Crystal	Case	Theory	Remark	Shortest O-Hf bond distance [Å]	O-Hf bond length (max) [Å]	O(surface)-Hf(adsorbate) bond distance [Å]
hydroxylated monoclinic HfO<sub>2</sub> (-111) facet with 2.3 terminal OH and 2.3 μ-OH groups per nm²	surface O atom (bonded to 3 Hf, and to Hf of the adsorbate; 1.0 Å below the adsorbate-free surface's top heavy atom) beside the adsorbed product of the step O-H* + HfI4 → O-HfI3* + HI, θ = 0.76 nm⁻²	r2SCAN+rVV10	the product may have lower forms	2.09	2.67	2.10